a bilayer of HfSSe (S-Hf-Se from the bottom) on GaSe in AbbA CbA stacking, sites lettered from the bottom, anions in capitals, strained to a common lattice by optB86b-vdW (remark: not checked against measurements; sensitive to the choice of valence shells) -> energy relative to AbbA BaC stacking -13.02 meV per unit cell, interlayer spacing between the facing atomic planes 3.080 Å